{"formula": "SrCrAmO4", "sg": "I4mm", "xc": "HSE06", "theoretical least direct gap [eV]": 2.74}
{"formula": "La4MgAg5", "sg": "P4/mmm", "xc": "r2SCAN", "colour CIELAB (L*)": 81, "colour CIELAB (a*)": 0.00, "colour CIELAB (b*)": 7, "colour CIELAB (C*)": 7}
{"formula": "monoclinic Y2NiMnO6 (YNMO)", "sg": "C2/m", "xc": "r²SCAN+U", "field gradient Vzz (Mn) [×10²¹ V/m²]": 1.20, "field gradient's asymmetry (Mn)": 0.47, "quadrupole coupling size (Mn) [MHz]": 9.60, "highest NQR line (Mn) [MHz]": 2.77}
{"formula": "tetragonal RhMgLa2Sr", "sg": "P4/mmm", "xc": "r2SCAN", "reflectance (450 nm) [%]": 46, "reflectance (550 nm) [%]": 57, "reflectance (633 nm) [%]": 55, "reflectance (650 nm) [%]": 56}
{"formula": "hexagonal Co6HfP4", "sg": "P-6m2", "xc": "r2SCAN", "states at Fermi level with spin-orbit coupling [per eV per atom]": 0.31, "cohesive energy with spin-orbit coupling [eV/atom]": 4.95}
{"formula": "monoclinic C12H9FN2O", "sg": "Cc", "xc": "r²SCAN+rVV10", "mean Bader basin volume (C) [Å³]": 10.1, "mean Bader basin volume (H) [Å³]": 5.8, "mean Bader basin volume (O) [Å³]": 17.9, "mean Bader basin volume (N) [Å³]": 14.3, "mean Bader basin volume (F) [Å³]": 16.1}
{"formula": "orthorhombic CuLaBaS3", "sg": "Pnma", "xc": "r²SCAN+rVV10", "theoretical least direct gap [eV]": 1.44}
{"formula": "tetragonal VTe4", "sg": "P4/mcc", "xc": "r²SCAN+rVV10", "elastic constant (C11) [GPa]": 90.8, "elastic constant (C12) [GPa]": 23.3, "elastic constant (C13) [GPa]": 4.6, "elastic constant (C33) [GPa]": 80.0, "elastic constant (C44) [GPa]": 9.6, "elastic constant (C66) [GPa]": 33.2}
{"formula": "Bi3B5O12", "sg": "Pnma", "xc": "r²SCAN+rVV10", "bulk modulus [GPa]": 76}
{"formula": "triclinic KSb2Cl7", "sg": "P-1", "xc": "r²SCAN+rVV10", "theoretical band gap [eV]": 3.67}
{"formula": "monoclinic C4H3ClO4", "sg": "P21/c", "xc": "r²SCAN+rVV10", "energy above hull [meV/atom]": 213, "cohesive energy [eV/atom]": 4.92, "density [g/cm³]": 1.76}
{"formula": "orthorhombic Hf2ScP", "sg": "Cmcm", "xc": "r2SCAN", "bulk modulus [GPa]": 117}
{"formula": "Pd2Sn", "sg": "Pnma", "xc": "r2SCAN", "bulk modulus [GPa]": 143}
{"formula": "hexagonal Ga3MnCa3Ge2", "sg": "P-62m", "xc": "r2SCAN", "magnetic moment [μB/atom]": 0.00}
{"formula": "orthorhombic Rh5FeZr6", "sg": "Cmmm", "xc": "r2SCAN", "mean Bader charge (Zr) [e]": 1.52, "mean Bader charge (Fe) [e]": -0.96, "mean Bader charge (Rh) [e]": -1.63}
{"formula": "trigonal MgPb2Ba3O6", "sg": "P-3m1", "xc": "r2SCAN", "electron density of states mass [m_e]": 0.80, "effective density of conduction states at 300 K [per cm³]": 1.8e+19, "distance to the next conduction band [eV]": 2.22, "hole mass [m_e]": 4.4, "hole density of states mass [m_e]": 6.1, "effective density of valence states at 300 K [per cm³]": 3.8e+20}